compound	symmetry	case	theory	remark	result
AgCuAl	Imma, no. 74	-	r2SCAN	-	computed band gap 0.00 eV
K2TaSBr5	I4mm, no. 107	-	PBEsol	doubtful	hole mass (harmonic mean over directions) 1.119 m_e
NbRu2Mg	Fm-3m, no. 225	-	HSE06	-	computed band gap 0.00 eV
CaYLi2Sn2	P-3m1, no. 164	-	OFR2	doubtful: it includes the strain energy of another functional's geometry	formation energy -0.66 eV/atom
Y3Ni4As4	Immm, no. 71	-	WC	-	density of states within about 0.4 eV of the Fermi level 0.535 states/eV per atom
Cd4SnSe5	R-3m, no. 166	-	LDA	-	density of states within about 0.2 eV of the Fermi level 0.129 states/eV per atom
Ti2AlSi2	Immm, no. 71	-	GAM	-	density of states within about 0.2 eV of the Fermi level 0.472 states/eV per atom
PrRhNiGeSb	P4/nmm, no. 129	-	PBEsol	-	magnetic moment 0.44 μB/atom
Sr2ZrPdO6	Fm-3m, no. 225	-	OFR2	-	hole mass (harmonic mean over directions) 2.085 m_e
FePt3Zn2	P4/mmm, no. 123	-	r2SCAN	-	lattice constant a 3.158 Å; lattice constant c 8.541 Å; density 15.05 g/cm³; mean distance to the nearest neighbour 2.643 Å
NaRuFeP2	C2, no. 5	-	WC	doubtful: it includes the strain energy of another functional's geometry	formation energy -0.58 eV/atom
TiSn2S3Se3	R3, no. 146	-2% uniaxial strain along [11-20]	rev-vdW-DF2	-	energy relative to the unstrained cell 2.596 meV/atom; uniaxial stress, positive in tension -1.599 GPa